Calculated properties

Interstitial Mn in zinc-blende SiGe (F-43m) (an ordered alloy, in the lowest form on its migration path) was studied in DFT-PBEsol (remark: not checked against measurements), where its V<sub>rel</sub> (q = 0) equals 2.8 Å³.

vacancy-compensated Al-doped zinc-blende Zn<sub>0.67</sub>Mg<sub>0.33</sub>O (Al on 8.33% and vacancies on 4.17% of cation sites) (fully relaxed, single Zn<sub>26</sub>Mg<sub>16</sub>Al<sub>4</sub>O<sub>48</sub> SQS) was studied in r2SCAN+rVV10 (remark: not checked against measurements), where its energy relative to the wurtzite phase equals 36.6 meV per formula unit.

Within RPBE//rev-vdW-DF2, the reaction 2 Al(CH3CH(CH2)CH3)3(g) + 1/2 [Cu(iPr-amd)]2(g) → CuAl(s) + Al(CH3CH(CH2)CH3)2(iPr-amd)(g) + 4 CH3C(CH2)CH3(g) + 2 H2(g) (iPr-amd: N,N'-diisopropylacetamidinate) (remark: this method missed its lab check, putting depositions too far uphill) is found to have a reaction energy without zero-point or thermal corrections of -0.30 eV, a Gibbs free energy of reaction at 200 °C and 1 bar partial pressure of each gas of -3.98 eV, a Gibbs free energy of reaction at 300 °C and 1 bar partial pressure of each gas of -4.63 eV and a Gibbs free energy of reaction at 400 °C and 1 bar partial pressure of each gas of -5.28 eV.

Within ωB97M-V//ωB97X-D3(BJ), the oxo-transfer reaction IrH(PF<sub>3</sub>)<sub>3</sub> + N<sub>2</sub>O → IrH(O)(PF<sub>3</sub>)<sub>3</sub> + N<sub>2</sub> in the gas phase (remark: this method missed its lab check on activation energies; strong spin-orbit coupling is left out; a far lower saddle may exist) is found to have a H(TS) − H(separated reactants) at 298 K for triplet step 1 of 2 of 228.6 kJ/mol.

O-vacancy defect near the interface of an amorphous Al<sub>2</sub>O<sub>3</sub> film on amorphous SiO<sub>2</sub> (3-coordinated site (all Al) in amorphous Al<sub>2</sub>O<sub>3</sub>, 3.2 Å away from interface 2) was studied in DFT-HSE06 (remark: one site in one model; not converged with the cell's size; an unsure charge correction; a lower structure may be missing; this method missed its lab check), where its Hubbard U of the defect level, U_eff, with q = +1 as the middle charge state equals -0.98 eV.

A Ga atom (bonded to 4 O; to 5 O without the defect; 2.38 Å from the defect) at an O vacancy (charge 0; the missing O was bonded to 2 Ga and 2 Zn; nearest metals Ga at 1.3 Å, Zn at 1.8 Å, Zn at 2.0 Å, Ga at 2.4 Å and Ga at 3.2 Å) in amorphous indium gallium zinc oxide with an atomic ratio of In:Ga:Zn = 1:2:1 was studied in DFT-r2SCAN (remark: such values missed their lab check; a learned potential made the glass; includes a lasting rearrangement of the glass), where its ⁷¹Ga NMR quadrupolar coupling parameter C_Q equals 27.0 MHz and its asymmetry parameter of the nuclear quadrupole interaction equals 0.16.

The recoil ejection of TiF from the surface of initially clean TiN(100) with 2.8 F atoms added per nm² (one run with TiF recoiling as a unit at an initial 8.526 eV along the outward normal, bound to the surface by 5 Ti–N bonds, its Ti starting 1.82 Å below the uppermost atom, 0.71 nm² supercell at 0 K) was studied in r2SCAN molecular dynamics, where its TiF height at 153.4 fs relative to its initial position equals 3.52 Å.

Within RPBE//r2SCAN+rVV10, the reaction BH2* + H* → BH* + H2(g) (elimination from an adsorbed fragment; the group's H leaves with the other site's H) at two neighbouring atoms of a step's edge (Si-BH2 and Si-H) on stepped silicon (001)-(2×1) surface, nonrebonded SB edge structure, all other surface sites capped by H (4.73 nm² simulation cell) (remark: not checked against measurements) is found to have a ΔE<sub>rxn</sub> (separated products, best site found) of 1.31 eV.

Within DFT-PBEsol, a single Ni adatom on 3% biaxially tensile-strained Ir(111) (remark: the same calculation in r2SCAN+rVV10 missed its lab check on metal adatoms) is found to have an atomic adsorption energy with respect to the isolated atom (negative means binding) of -4.886 eV.

Within DD-r2SCAN, Al on Si's site next to a vacancy of C in 4H-SiC (P63mc) (on the hexagonal site of C and the quasi-cubic site of Si, net spin 0 μB at charge +1 and 1 μB at charge 0, in a metastable form at charge +1) is found to have an E(+1/0) - E<sub>VBM</sub> of 2.04 eV and an E<sub>CBM</sub> - E(+1/0) of 1.46 eV.

Within rev-vdW-DF2, the band of the Si-O stretch of OH bonded to Si (mixed with the motion of the slab's own bonds; one mode per cell) at the reacting site after the step O-MoCl3(OH)* + H2O → O-MoCl2(OH)2* + HCl (earlier: MoCl5 binds at O-H and loses Cl as HCl, then H2O replaces the grafted group's Cl with OH, releasing HCl) on α-cristobalite SiO<sub>2</sub>(101) slab bearing 4.9 single silanols (≡Si-OH) per square nanometer of surface (slab model with a cell area of 1.6 nm²) (remark: the product may have lower forms) is found to have an average length of the stretching bonds of 1.635 Å.

the F-43m SiGe host with beryllium incorporated at 1.56% of the silicon lattice positions (3.7×10²⁰ cm⁻³) (ordered alloy supercell, periodic charge-neutral doping, pristine r2SCAN lattice constants, SOC not included) was studied in TASK on r2SCAN geometries (remark: not checked against measurements), where its zone-folding-corrected Fermi velocity ratio v<sub>F</sub>(doped)/v<sub>F</sub>(undoped band) equals 0.96, its unfolded spectral weight at the Fermi wave vector k<sub>F</sub> equals 75 %, its Be character of the band at the Fermi surface equals 3.3 % and its host band weight on the substitution site before doping (at the Fermi surface) equals 0.6 %.

C<sub>B</sub> in hexagonal BN (M<sub>tot</sub> = 1 μ_B at q = 0, M<sub>tot</sub> = 0 μ_B at q = -1) was studied in DD-r2SCAN (remark: such values missed their lab check), where its vertical absorption energy for exciting an electron from the defect at charge -1 to the conduction band equals 1.64 eV and its E<sub>em</sub>^vert (h⁺ capture, initial q = -1) equals 5.09 eV.

Within ωB97X-D3(BJ), the transition state of the gas-phase oxygen transfer CuI + N2O → CuOI + N2 (singlet path) (remark: spin-contaminated) is found to have a magnitude of ν<sub>imag</sub> of 714 cm-1, a length of the additional Cu-N bond between the two reactants of 2.02 Å, a Mayer bond order of the extra copper–nitrogen bond connecting the two reactant fragments of 0.40, a sum of Hirshfeld charges on the atoms of the first reactant of 0.17 e and an unsigned net spin population on reactant 1's atoms of 0.54.

the decomposition of surface-bound SiH<sub>2</sub>F<sub>2</sub> to surface-bound SiHF<sub>2</sub> and H on Si-terminated ZrSi<sub>2</sub>(021) (c < a < b) was studied in harmonic transition-state theory on r2SCAN+rVV10//rev-vdW-DF2 (remark: the same calculation in rev-vdW-DF2 missed its lab check on barriers; DFT didn't follow the whole path), where its log10(k<sub>1</sub>/s⁻¹), forward step, T = 200 °C equals 9.9, its log10(k<sub>1</sub>/s⁻¹), forward step, T = 300 °C equals 10.3, its log10(k<sub>1</sub>/s⁻¹), forward step, T = 400 °C equals 10.5, its log10 of the reverse reaction rate per site in s⁻¹ at unit coverages and 300 °C equals -0.6 and its log10 of the reaction probability per incident gas molecule at 300 °C equals -2.7.

the gas-phase dissociation As(OH)(OiPr)2⁺ → As(OiPr)2 + OH⁺ was studied in ωB97M-V//ωB97X-D3(BJ) (remark: not checked against measurements), where its dissociation energy at 0 K equals 7.95 eV.

A surface Hf atom (bonded to 6 O, and to Cl of the adsorbate; 3.1 Å below the adsorbate-free surface's top heavy atom) beside intact adsorbed SnCl4 on HfO<sub>2</sub> (amorphous, 6.7 surface OH per nm²) (coverage 0.84 × 10¹⁴ cm⁻²) was studied in r2SCAN+rVV10 (remark: one small patch, and a learned potential made the glass), where its min. Hf-O bond distance equals 2.04 Å, its d<sub>max</sub>(Hf–O) equals 2.21 Å and its r(Hf_surf–Cl_ads) equals 2.77 Å.

The removal of one surface atom as Au(g) on bare Au(100) following fluorine adsorption, 3.0 × 10¹⁴ cm⁻² F added (in-plane supercell area: 1.34 nm2) was studied in rev-vdW-DF2//r2SCAN+rVV10 (remark: not checked against measurements; an upper bound), where its energy cost of removal at the easiest site found, with any ligands abstracted from the surface equals 3.82 eV.

Within rev-vdW-DF2, CH<sub>3</sub>CH<sub>2</sub>CH<sub>2</sub>CH adsorbed on the Al-terminated Ni<sub>2</sub>Al<sub>3</sub>(10-11) surface is found to have a Bader net charge Q<sub>ads</sub> of -1.33 e, a work function change upon adsorption at one adsorbate per 1.21 nm² of 0.08 eV and a highest harmonic wavenumber of the adsorbate of 3004 cm-1.

Cr<sub>Ti</sub> in anatase TiO<sub>2</sub> (M<sub>tot</sub> = 2 μ_B at q = 0, M<sub>tot</sub> = 3 μ_B at q = -1) was studied in DFT-HSE06, where its mass-weighted atomic displacement between the relaxed 0 and -1 charge states equals 1.77 amu^½ Å and its peak atomic displacement for the 0/-1 charge-state pair equals 0.13 Å.

Sc on Al's site in AlSb (F-43m) (with the pure elements as reservoirs) was studied in DFT-HSE06 (remark: a hybrid suits this metal reservoir poorly; not checked against measurements), where its ΔH<sub>f</sub> (E<sub>F</sub> = E<sub>VBM</sub> + E<sub>g</sub>/2) equals -0.22 eV, its most stable charge state with the Fermi level at midgap equals 0.00 e and its defect formation energy ΔH<sub>D</sub>,q (q = 0, E<sub>F</sub> = E<sub>V</sub>) equals -0.22 eV.

Ge<sub>P</sub> in 3C-GaP (M<sub>tot</sub> = 1 μ_B at q = 0, M<sub>tot</sub> = 0 μ_B at q = -1) was studied in r2SCAN + one-dimensional multiphonon theory with HSE06 coupling (remark: depends on the cell's size; from an extrapolated curve; near or past the s-wave limit, so it only shows fast capture; such values missed their lab check badly, and real capture can be far faster), where its hole-capture cross section of the -1 charge state at 300 K, direct multiphonon process equals 2.6e-13 cm².

gaseous WO2H (name: hydridodioxotungsten) was studied in G0W0@ωB97X-D3(BJ)//ωB97X-D3(BJ) (remark: not checked against measurements), where its IE of occupied level 7, numbered from the top with degenerate levels merged equals 13.7 eV, its IE of occupied level 8, numbered from the top with degenerate levels merged equals 14.2 eV, its IE of occupied level 9, numbered from the top with degenerate levels merged equals 14.7 eV and its IE of occupied level 10, numbered from the top with degenerate levels merged equals 28.6 eV.

Within HSE06 on r2SCAN geometries, an O atom (bonded to 2 Ga and 1 Zn; 3.22 Å from the defect) at an O vacancy holding one H (charge +1; as H on metal; the missing O was bonded to 2 Ga and 1 Zn; nearest metals Ga at 1.8 Å, Zn at 2.1 Å, Ga at 2.7 Å, Ga at 3.6 Å and Ga at 3.6 Å) in a-GaZnO (Ga:Zn = 2:1) (remark: such values missed their lab check; a learned potential made the glass) is found to have a NQCC C_Q for ¹⁷O of 4.40 MHz.

Within DFT-r2SCAN, an ordered alloy with Ti on 1 of 16 Ru sites in Ru (P6<sub>3</sub>/mmc) (cell formula Ru<sub>15</sub>Ti, SG P-6m2, charge 0, tensile axis [0001], other σ<sub>ij</sub> = 0) (remark: run without spin, though a magnetic state lies lower at the highest stress) is found to have a bond length d of the most stretched Ru–Ru pair at a tensile strain of 12.5% of 3.026 Å and a bond length d of the most stretched Ru–Ru pair at a tensile strain of 15% of 3.134 Å.

the reaction CH3CH(CH2)CH3* → CH3C(CH2)CH3* + H* on Al/Cu-terminated θ-CuAl2(101) was studied in rev-vdW-DF2, where its C-H bond length in the transition state (breaking bond) equals 1.70 Å, its imaginary frequency of the transition state (magnitude, rigid slab) equals 583 cm-1, its transition-state net Bader charge of the adsorbate equals -0.73 e and its ZPVE correction to the forward barrier height equals -0.16 eV.

Al_Hf point defect close to the interface of amorphous HfO<sub>2</sub> on amorphous Al<sub>2</sub>O<sub>3</sub> (7-coordinated site (all O) in amorphous HfO<sub>2</sub>, 1.6 Å away from interface 2) was studied in DFT-HSE06 (remark: one site in one model; shallow levels aren't counted; includes a wider rearrangement of the stack), where its charge state stable throughout the band gap of amorphous HfO<sub>2</sub> equals -1 e.

Al diffusion along the Σ13 (431)[-111] symmetric tilt grain boundary in fcc Cu was studied in DFT-r2SCAN (remark: this method missed its lab check), where its diffusion barrier of the Al_CuV_Cu pair along [-111] equals 1.26 eV and its diffusion barrier of the Al_CuV_Cu pair along [2-57] equals 1.32 eV.

An O atom (bonded to 2 In and 1 Ga; to 2 In and 2 Ga without the defect; 2.76 Å from the defect) at an O vacancy (charge 0; the missing O was bonded to 3 In and 1 Ga; nearest metals In at 1.6 Å, In at 2.0 Å, Ga at 2.4 Å, In at 2.4 Å and In at 3.7 Å) in a-InGaO (In:Ga = 1:1) was studied in DFT-r2SCAN (remark: such values missed their lab check; a learned potential made the glass), where its NQCC C_Q for ¹⁷O equals 5.44 MHz and its asymmetry parameter of the nuclear quadrupole interaction equals 0.61.

An ordered monolayer of the alcohol C4H10O (R-OH → RO* + H*, R = butyl, H* on a surface anion) on bare rutile SnO2(110) (2.33 molecules per nm², 1 per cell) was studied in optB88-vdW on rev-vdW-DF2 geometries (remark: not checked against measurements; sensitive to the slab's thickness), where its ΔE<sub>rxn</sub> per molecule (vs uncoated surface + gas, negative if favourable) equals -2.29 eV.

A free-standing 1.83 nm thick (100) film of cubic Al<sub>2</sub>Sc (Fd-3m) (19 atomic planes thick, aluminum outermost on each side) was studied in RPBE on rescaled r2SCAN geometries (remark: not checked against measurements), where its energy per atom relative to the bulk crystal at 0 K (excess atoms referenced to Al metal) equals 0.150 eV atom⁻¹ and its nominal-area surface energy γ (0 K, excess atoms at the chemical potential of bulk Al metal) equals 1.19 J/m^2.

O interstitial (O_i) near the interface, m-HfO<sub>2</sub>(001) on a-SiO<sub>2</sub> (0.3 Å into the monoclinic HfO2 from interface 2, bonded to 2 Si at charge +2, bonded to 2 Si at charge -2) was studied in DFT-HSE06 (remark: one site in one model; a metastable level; the defect moves or rebonds away from this site; this method missed its lab check; includes rebonding), where its ε<sub>vert</sub>(-1→-2) − E<sub>VBM</sub>(monoclinic HfO<sub>2</sub>) equals 4.21 eV, its Franck-Condon shift in the final state of the -1 → -2 charge transition equals 2.07 eV, its ε<sub>vert</sub>(-2→-1) − E<sub>VBM</sub>(monoclinic HfO<sub>2</sub>) equals 0.66 eV, its Franck-Condon shift in the final state of the -2 → -1 charge transition equals 1.49 eV and its ΔQ between the relaxed geometries of charge states -1 and -2 equals 6.8 amu^½ Å.